First-principles data

DFT (LDA) predicts that Ti2Ta2NbVC6 (Amm2, orthorhombic) has a density of states within about 0.4 eV of the Fermi level of 0.393 states/eV per atom. DFT-PBE predicts that hexagonal dipalladium silicide (remark: doubtful: it includes the strain energy of another functional's geometry) has a formation energy of -0.63 eV/atom. In the lab, it shows a formation enthalpy of -240 kJ/mol, or -0.828 eV/atom (298 K). DFT-r2SCAN gives the GaSbP6 (11-20) surface (R3m, rhombohedral) (7.3 Å thick film) (remark: doubtful: it includes the strain energy of another functional's geometry) a surface energy of 0.37 J/m2. rev-vdW-DF2 predicts that MoSeTe (P63mc) has a calculated widest gap near the Fermi level of 0.645 eV and a calculated gap between filled and empty levels of 0.645 eV. PBE+D3(BJ) predicts that MoTaS4 (P-6m2) has a lattice constant a of 3.229 Å and a lattice constant c of 11.99 Å. DFT-PBE predicts that the thallium bismuth ditelluride (11-20) surface (R-3m, rhombohedral) (11.2 Å thick film) (remark: doubtful) has a work function of 4.19 eV. HSE06@PBE gives the (110) surface of C (Fd-3m) (6.3 Å film, hydrogen-capped) a calculated band gap of 3.03 eV. Experiment gives bulk C (diamond, Fd-3m) a band gap of 5.5 eV (298 K). LAK gives H_i⁰ in Si3As4 (P-43m, cubic) (silicon-rich, 28 atoms/cell) (remark: doubtful: it includes the strain energy of another functional's geometry) a formation energy of 1.85 eV. DFT-PBEsol predicts that the GaBNSb (11-20) surface (R3m, rhombohedral) (7.0 Å thick film) has a surface energy of 0.50 J/m2. PBE+D3(BJ) gives TiSnS2Se2 (Cm) a density of states at the Fermi level of 0.244 states/eV per atom. DFT-PBEsol gives the Ta2VC3 (010) surface (Immm, orthorhombic) (6.5 Å thick film) a surface energy of 1.69 J/m2. DFT-r2SCAN gives the tantalum monoarsenide (110) surface (I41md, tetragonal) (4.9 Å thick film) a surface energy of 1.60 J/m2. MACE-MPA-0 (machine-learned potential) gives YCuZn2 (Fm-3m, cubic) an elastic Debye temperature of 180.2 K. revPBE predicts that Ti_Ta in ditantalum pentoxide (Cmmm, orthorhombic) (1 of 8 replaced) (remark: doubtful) has a net spin moment of the cell of 0.117 μB and a largest spin moment on one atom of 0.013 μB. DFT (LDA) predicts that ordered AgIn0.5Ga0.5Te2 (I-4, tetragonal) has a volume of 30.6 Å³/atom. DFT-r2SCAN predicts that CdFeO2 (I4122, tetragonal) has a density of states within about 0.4 eV of the Fermi level of 0.085 states/eV per atom, a spin polarisation near the Fermi level of 51.75 % and a largest spin moment on one atom of 3.394 μB.